Calculated properties

Q: What does PBEsol give for Mn incorporated on the Co sublattice (next to 3 Ga and 6 Zr) in Ga₄Co₂Zr₃ (#174) (1 in every 6 substituted)?
A: The N(E) within ~0.4 eV of EF is 0.477 states/eV per atom.

Task: estimate the HSE06 result for a neutral Cu antisite on the Pt site in Cu₃Pd₄Pt (#51) (32 atoms per supercell).
Answer: N(E) within ~0.4 eV of EF 0.422 states/eV per atom

Q: What does r2SCAN+D3(BJ)-ATM give for InY₃O (#194)?
A: The N(E) within ~0.4 eV of EF is 0.799 states/eV per atom.

Q: What does r2SCAN+SOC give for Hf incorporated on the Sc sublattice in Cu₄RhSc (#216) (1 in every 4 substituted)?
A: The N(E) within ~0.4 eV of EF is 0.611 states/eV per atom.